DFT results

Calculations on an ordered monolayer of the thiol C11H24OS (R-SH → RS* + ½ H2, R = 11-hydroxyundecyl) on bare RuAl(110) (3.19 molecules per nm², 2 per cell) with optB88-vdW on rev-vdW-DF2 geometries (remark: not checked against measurements; r2SCAN+rVV10's magnetism here may be an artefact; noisy by about 0.05 eV) yield a work function of the uncoated surface of 4.92 eV.